{"compound": "trigonal Pt3HfS8", "space_group": "P-3m1", "system": "under biaxial strain of +1.5% in the (0001) plane", "method": "r²SCAN+D3(BJ)", "theoretical energy gap [eV]": 0.55}
{"compound": "CdHg5Te6", "space_group": "P3m1", "system": "+1.6% uniaxial strain along [0001], other dimensions held", "method": "HSE12", "theoretical energy gap [eV]": 0.26}
{"compound": "triclinic SnZrTiWS8", "space_group": "P-1", "method": "DFT-HSE06", "theoretical energy gap [eV]": 0.00}
{"compound": "orthorhombic ordered Ba2Sb0.5As0.5", "space_group": "Cmcm", "method": "r²SCAN+SOC", "theoretical energy gap [eV]": 0.00}